According to SCAN, Bi2Te3O10 (C2/c) (remark: doubtful: it includes the strain energy of another functional's geometry) has an E_f of -1.1 eV atom⁻¹. According to DFT (r2SCAN), Au4Ag4Ge (I4/mmm) has an E_f of 0.0 eV atom⁻¹.